First-principles data

* (101)-oriented α-cristobalite SiO$_{2}$ with 4.9 single surface silanol groups per square nanometer, etch step (*CH2)2(*O)SiF + HCl(g) → (*CH2)2SiClF + *OH (HCl breaking the Si-O back bond; CH2 in place of two of the site's O neighbours), 1.63 nm² cell: r2SCAN+rVV10 (remark: not checked against measurements) adsorption energy of the pre-reaction complex (negative if exothermic) -0.52 eV, relative energy of the product (separated reactants = 0) 0.45 eV
* Cl-passivated Si(001)-(2×1) with +3.0% biaxial in-plane strain, reaction GeH4(g) + Cl* → H* + GeH3Cl(g) (exchange with a surface group; the two bonds swap partners) at a surface Si atom, 2.51 nm² cell: rev-vdW-DF2//r2SCAN+rVV10 (remark: not checked against measurements) precursor-state adsorption energy before reaction (negative = bound) -0.11 eV, reaction energy from separated reactants to separated products 0.27 eV, reaction energy from separated reactants to adsorbed products, before desorption 0.11 eV, E$_{des}$ of the gaseous product 0.15 eV